DFT results

| Formula | Symmetry | System | Method | Remark | Result |
|---|---|---|---|---|---|
| Y2Sc3In2N7 | R3m | - | HSE06 | - | calculated E_g^dir 2.302 eV |
| Cd3HgS4 | Cmmm | - | PET-OMat-S (machine-learned potential) | - | softest optical mode frequency at q = 0 (negative if unstable) -119.0 1/cm |
| Li6Br2ICl3 | P1 | - | HSE06 | - | calculated band-gap energy 5.86 eV |
| Na3Sr3AsSb2 | P-62m | at 4.5 GPa | PBEsol | - | cell volume per atom 26.5 Å3/atom |
| SrB2ZrS3O3 | P1 | - | MACE-MPA-0 (machine-learned potential) | - | bulk modulus B 66 GPa |
| Ni5Al4Si | P4/mmm | - | LDA | - | density of electronic states g(E) within roughly 0.2 eV on either side of the Fermi level 0.376 states/eV per atom |
| Ga2Al3Sb5 | I-4m2 | - | r²SCAN | - | ΔE_f -0.25 eV per atom |
| Cs2MgGeCl6 | Fm-3m | on the lattice of Cs2CdGeCl6 | PBEsol | without LO-TO splitting | top zone-centre optical mode 249 1/cm |
| NiAuIn2 | P4/mmm | at 10 GPa | r²SCAN | - | a-axis lattice constant 3.056 Å; c-axis lattice parameter 6.941 Å; crystal density 12.43 g cm⁻³; mean nearest-neighbour distance 2.715 Å; ⟨d_NN⟩ (Ni site, 8-fold coordination) 2.654 Å |
| W2RhAl | I4/mmm | - | vdW-DF-cx | - | cell volume per atom 14.7 Å3/atom |
| TaMo2SiC4 | P3m1 | - | r²SCAN | - | cell volume per atom 12.3 Å3/atom |
| Zr3Te | P4/mmm | - | HSE06 | - | calculated band-gap energy 0.00 eV |
| PdNiSn4 | R-3m | - | HSE06 | without LO-TO splitting | top zone-centre optical mode 166 1/cm |
| In3TiRh4 | P4/mmm | - | PBEsol | - | ΔE_f -0.56 eV per atom |
| Pb3Sn2S4Se | R3m | +1.6% biaxial strain in the (0001) plane | r²SCAN | without LO-TO splitting | top zone-centre optical mode 229 1/cm |
| Cs3AuSeS | R3c | - | r2SCAN+D3(BJ) | - | softest optical mode frequency at q = 0 (negative if unstable) 38.31 1/cm; orientationally averaged electronic relative permittivity ε_r,∞ 3.525; n_∞ (orientational average) 1.878; Δn (n_e − n_o) 0.249 |